BaSr3Hf2Se8 (No. 6)
functional: HSE06
remark: doubtful: the cell and its end members may not have kept one structure
ΔE_mix vs. P21/m Ba2HfSe4 and P21/m Sr2HfSe4: 10.41 meV atom⁻¹